Simulation summary

Au2AgCu intermetallic (P4/mmm, No. 123); r2SCAN+D3(BJ); DOS within ~0.2 eV of EF: 0.263 states/eV per atom; mean Fermi speed: 11.48 10⁵ m/s
lanthanum cobalt silicide LaCoSi (P4/nmm, No. 129); PBEsol; DOS within ~0.2 eV of EF: 0.516 states/eV per atom; DOS spin polarization near EF: 37.04 %; maximum atom-resolved spin moment: 0.350 μB
BeCdGeS4 (I-4, No. 82); HSE06; ΔHf: -0.69 eV atom⁻¹
Y2H2SeS3 (Pm, No. 6); vdW-DF3-opt1; calculated smallest direct gap: 2.122 eV
Zr8CuAgGa2 intermetallic (P422, No. 89); PBEsol; volume: 19.5 Å^3/atom
Nb3IrRu2 intermetallic (P4/mmm, No. 123); PBEsol; C33: 372.6 GPa; C44: 72.90 GPa; Poisson's ratio (Voigt–Reuss–Hill average): 0.366; polycrystalline longitudinal sound velocity: 5.447 km/s; isotropic aggregate VS: 2.501 km/s; θD from elastic constants: 335.9 K
Ta2V2CN (P3m1, No. 156); PBEsol (remark: without LO-TO splitting); maximum zone-center phonon frequency (no LO-TO splitting): 676 cm-1
HfSSe (P3m1, No. 156), (0001) in-plane biaxial strain of -1.5%; HSE06+D3(BJ); calculated band-gap energy: 1.17 eV
MgYSc2O (P4/mmm); vdW-DF-cx; ΔHf: -1.31 eV atom⁻¹
MgScCu intermetallic (P-62m, No. 189); vdW-DF3-opt1; DOS within ~0.2 eV of EF: 0.947 states/eV per atom
titanium nitride TiN, (111) in-plane biaxial strain of -2%; LDA; calculated band-gap energy: 0.00 eV [observed: unstrained TiN (rock-salt (B1), Fm-3m): band gap = 0 eV (a metal, no gap)]
Pb6S3SeTe2 (C2/m, No. 12); PBEsol; volume: 28.6 Å^3/atom